Within RPA@PBEsol, VRu3 in Pm-3m (remark: doubtful: it includes the strain energy of another functional's geometry) is found to have a formation energy of -0.09 eV/atom. the Sr-Ni-Sn compound Sr2Ni6Sn in C2/m (+1% strain applied along the [100] axis) was studied in SevenNet-l3i5 (machine-learned potential), where its total energy per atom referenced to zero strain equals 0.277 meV atom⁻¹ and its axial stress under uniaxial loading (tensile positive) equals 0.497 GPa. the Fe-Ir-Cu compound FeIr6Cu in P4/mmm (-3.6% strain applied along the [110] axis) was studied in DFT-HSE06, where its net magnetization equals 0.75 μ_B/atom. Within DFT-PBEsol, strontium thioaluminate in I422 (remark: without LO-TO splitting) is found to have an ω_max(Γ) of 506 cm-1.